According to LDA, the (010) ZrMoN$_{2}$ surface (space group Pnma) (7.6 Å film) has a work function Φ of 3.58 eV.

At the HSE06 level, the (11$\bar{2}$0) SrCuGe surface (space group P$\bar{6}$m2) (12.5 Å film) shows a work function Φ of 3.56 eV.

At the PBEsol level, the (110) HgGeSb$_{2}$ surface (space group I$\bar{4}$2d) (6.7 Å film) (remark: doubtful) shows a work function Φ of 4.73 eV.

At the TM level, the (10$\bar{1}$0) Pd$_{3}$AgCu$_{2}$ surface (space group P$\bar{3}$m1) (9.4 Å film) (remark: doubtful) shows a work function Φ of 4.82 eV.

At the r2SCAN level, the (110) surface of Mn2Ag2AsS6 (space group C2/m) (15.2 Å film) (remark: not the ground state; doubtful) shows a work function Φ of 5.04 eV.

According to PBEsol, neutral antisite iodine on the vanadium sublattice (I$_{V}$) in a sheet of MgVI$_{4}$ (36-atom cell) has a work function Φ of 4.92 eV.

According to PBEsol, the (110) Y$_{2}$Nb$_{2}$C$_{3}$ surface (space group C2/m) (9.7 Å film) has a work function Φ of 2.52 eV.

At the rev-vdW-DF2 level, the (101) Zr$_{4}$Ag surface (space group I4/mmm) (9.4 Å film) shows a work function Φ of 3.68 eV.

According to HSE12, the (010) Y$_{2}$PdGe surface (space group Amm2) (11.6 Å film) has a work function Φ of 3.30 eV.

At the r2SCAN-L level, a (100) thin film of Sc$_{5}$GeS$_{5}$ (about 11 Å thick (on the ordered crystal's own axes), with Y for the outermost Sc) shows a work function Φ of 3.12 eV.

At the r2SCAN level, the (0001) Pd$_{3}$Se$_{2}$ surface (space group R32) (13.0 Å film) (remark: doubtful) shows a work function Φ of 5.27 eV.

At the PBEsol level, the (110) Heusler MgPd$_{2}$Sb surface (9.1 Å film) shows a work function Φ of 4.31 eV.